Calculated properties

formula	space group	case	method	remark	initial-state W 4f binding-energy shift from the perfect crystal (mean over 2 atoms 2.5 Å from the defect's centre) [eV]	initial-state Se 3d binding-energy shift from the perfect crystal (mean over 2 atoms 2.6 Å from the defect's centre) [eV]	initial-state Se 3d binding-energy shift from the perfect crystal (one atom 2.8 Å from the defect's centre) [eV]	initial-state Se 3d binding-energy shift from the perfect crystal (mean over 2 atoms 3.4 Å from the defect's centre) [eV]	initial-state W 4f binding-energy shift from the perfect crystal (mean over 2 atoms 3.5 Å from the defect's centre) [eV]	initial-state Se 3d binding-energy shift from the perfect crystal (mean over 2 atoms 3.6 Å from the defect's centre) [eV]
2H-WSe2	P63/mmc	Nb on W's site next to a vacancy of Se, 2H polytype, at the measured lattice, charge -1	r²SCAN	such values missed their lab check, which had only other elements	-0.47	-0.61	-0.73	-0.36	-0.39	-0.55